Dy2OsB6 (space group Pbam, #55), 189Os Mössbauer spectrum; r2SCAN meta-GGA; Os quadrupole coupling constant: 4.05 mm/s; V_zz at the Os nucleus: 5.69 ×10²¹ V/m²; Os-site field-gradient asymmetry parameter: 0.97
La7AgMn8O23 (space group Pm, #6); r²SCAN+U; mean Bader charge on silver atoms: 0.64 e; mean Bader charge on lanthanum atoms: 2.15 e; mean Bader charge on manganese atoms: 1.77 e; mean Bader charge on oxygen atoms: -1.30 e